SevenNet-l3i5 (machine-learned potential) predicts that Ba1 Bi1 F1 S2 [P4/nmm, no. 129] has a lowest optical-branch frequency at the BZ center (negative for an imaginary mode) of -99.44 cm^-1. r²SCAN predicts that a neutral hafnium vacancy (site 2 of 3) in ordered Hf1.5Zr0.5CS [P3m1, no. 156] (32-atom cell, from the pure elements) has an energy of formation of 3.9 eV. GGA-PBEsol gives Cu3 Ga9 In2 La6 Zn10 [P1, no. 1] (middle pair) (remark: doubtful: the average over energy may be far from the value at the Fermi level itself, and can even change the other way) a density of states within about 0.4 eV of the Fermi energy of 0.392 states/eV per atom. HSE predicts that Ca2CoTeO6 [P21/c] has a magnetic moment of 0.3 μB/atom. MACE-MPA-0 (machine-learned potential) predicts that yttrium replacing gold (next to 10 Au and 2 Sn) in zeta′-Au5Sn (1 in 20) has a substitution energy of -2.4 eV. HSE03 predicts that a neutral tin vacancy in ordered Cd0.5Zn1.5SnO4 [R-3m, no. 166] (28-atom cell) (remark: doubtful) has a calculated largest E_g near the Fermi energy of 0.637 eV. r2SCAN+rVV10 predicts that a neutral indium vacancy (site 4 of 5) in ordered In0.625Al0.375Sb [Cm, no. 8] (48-atom cell, from the pure elements) (remark: doubtful: it includes the strain energy of another functional's geometry) has an energy of formation of 2.6 eV. HISS predicts that monoclinic yttrium(III) oxide(001) (14.0 Å film) (remark: doubtful: it includes the strain energy of another functional's geometry) has a surface energy of 2.5 J/m². In experiments on Y2O3 (monoclinic, C2/m), the mean surface energy is 2.78 J/m² (surface enthalpy). HSE predicts that lead replacing tin (site 3 of 3) in Ag3 Al1 Ca2 Sn4 [C222, no. 21] (1 in 12) has a substitution energy of 0.4 eV. r2SCAN+SOC gives Cu1 Ta5 W4(110) [P4/mmm, no. 123] (6.8 Å film) an electron work function of 4.9 eV. MVS predicts that the (110) surface of MgIr8 [I4/mmm] (11.5 Å film) has a density of states within about 0.2 eV of the Fermi energy of 0.996 states/eV per atom. r²SCAN gives Cu2 Ru1 Sc8 [P-1, no. 2] a cell length a of 4.756 angstrom, a lattice parameter b of 6.270 angstrom and a unit-cell parameter c of 8.261 angstrom. WC gives the (11-20) surface of AlB2 [P6/mmm] (9.0 Å film) (remark: doubtful: it includes the strain energy of another functional's geometry) a surface energy of 2.3 J/m². PBEsol+U predicts that F6 Mn1 Sr1 [R-3m, no. 166] has a cell volume per atom of 12 Å³/atom. rVV10 gives phosphorus replacing selenium (site 4 of 7) in ordered Hf0.4Zr0.6Se1.4Te0.6 [P1, no. 1] (1 in 14) a substitution energy of 1.3 eV. PBEsol+DMFT predicts that Ga1 Rh2 V1 [I4/mmm, no. 139] has a largest screened d-shell local moment in the paramagnetic phase of 0.571 Bohr magnetons and a largest instantaneous d-shell magnetic moment of 1.874 Bohr magnetons. r²SCAN gives Ta10W8CoRu [I4/mmm] a density of 17.36 g cm⁻³, an average nearest-neighbor distance of 2.768 angstrom, a cell length a of 4.534 angstrom, a unit-cell parameter c of 32.02 angstrom, an average distance between Ru and its 8 nearest neighbours of 2.742 angstrom and an average distance between Co and its 8 nearest neighbours of 2.742 angstrom. GGA-PBEsol gives the (10-10) surface of Cu4Zn3Al2 [P-3m1] (3.6 Å film) a density of states within about 0.2 eV of the Fermi energy of 0.476 states/eV per atom. r²SCAN gives the (11-20) surface of HgSnS [P3m1] (5.9 Å film) an electron affinity χ of 3.4 eV. HISS predicts that hafnium replacing zirconium (15-fold site) in Co1 Ge2 Zr2 [C2/m, no. 12] (25% Hf) has a density of states within about 0.4 eV of the Fermi energy of 0.381 states/eV per atom. GGA-PBEsol gives the (100) surface of TaV2Co5 [I4/mmm] (9.0 Å film) an average nearest-neighbor distance of 2.388 angstrom, a film thickness (nucleus to nucleus) of 7.258 angstrom and a shortest nearest-neighbor distance of 2.301 angstrom. HSE predicts that Ir7SbSi10 [Pm] (middle pair) has a density of states within about 0.4 eV of the Fermi energy of 0.147 states/eV per atom. r²SCAN predicts that a neutral Se interstitial in Y6CSe5 [C2/m] (36-atom cell) has a density of states within about 0.4 eV of the Fermi energy of 0.333 states/eV per atom. r²SCAN predicts that Sn substituting for As (site 2 of 2) in Sc8As3Se4 [C2/m] (1 in 6) has a density of states within about 0.4 eV of the Fermi energy of 0.463 states/eV per atom.